{"formula": "beta-NiB4O7", "case": "Ge_B (site 2 of 2), 6.25% Ge", "xc": "DFT-r2SCAN", "lattice constant a [Å]": 11.02, "lattice constant b [Å]": 6.456, "lattice constant c [Å]": 5.218, "mean distance from the doped site to its 4 nearest neighbours [Å]": 1.714, "change in volume per atom [%]": 4.147}
{"formula": "Mg5Sc3", "sg": "I4/mmm", "xc": "DFT-PBEsol", "lowest optical phonon at the zone centre (negative if imaginary) [cm⁻¹]": 125.0}